First-principles data

Crystal	Symmetry	System	Method	Remark	Result	measured
Ta₂WMo	Immm, no. 71	(010) surface, 4.6 Å film	DFT-PBEsol	-	density of states within about 0.2 eV of the Fermi level 1.244 states/eV per atom	-
CdGeI₄	Pm, no. 6	freestanding sheet, 3 layers	PBE+D3(BJ)	-	cleavage energy 0.22 J/m²	-
NiAs-type PtSn	P63/mmc	(11-20) surface, 8.2 Å film	revPBE	-	work function 4.42 eV	-
VMnCrAlO₆	R3, no. 146	-	PET-OMat-S (machine-learned potential)	-	elastic constant C44 74.49 GPa; highest zone-centre vibration of the computed cell 666.7 cm⁻¹	-
BeCd₄Se₂Te₃	Cm, no. 8	(010) surface, 4.3 Å film	HSE06@PBE	-	electron affinity 3.25 eV	-
Mg₂HgZn₃O₆	C2, no. 5	-	DFT-PBEsol	-	electron effective mass 0.17 electron masses	-
rock-salt CsF	Fm-3m, no. 225	(110) surface, 8.5 Å film	DFT-HSE06	-	calculated band gap 5.71 eV	bulk CsF (rocksalt, Fm-3m): band gap 9.9 eV
GeSi₂	C2/m, no. 12	(010) surface, 7.8 Å film, hydrogen-capped	DFT-PBEsol	-	distance between the film's outermost nuclei other than H 5.831 Å; shortest distance between two atoms other than H 2.342 Å	-
GeSi₇	P3m1, no. 156	neutral Si vacancy defect (site 3 of 7), 32-atom cell	DFT (LDA)	doubtful: the cell, or its vacuum, may be too small for this result	calculated widest gap near the Fermi level 0.387 eV; calculated gap between filled and empty levels 0.387 eV	-
SnGeSi₂O₈	Imm2, no. 44	neutral interstitial H, 36-atom cell, from the pure elements	DFT-PBEsol	-	formation energy 1.88 eV	-
ZrTiO₄	P2/c, no. 13	(001) surface, 7.6 Å film	rigid-ion Morse (force field)	-	surface energy 1.44 J/m²	-
NaCrO2	C2/m	neutral Na-on-Cr antisite, 32-atom cell	rSCAN	doubtful: the moment doesn't fit the electron count, so bands are partly filled on this k-mesh	net spin moment of the cell 2.312 μB; largest spin moment on one atom 2.785 μB	-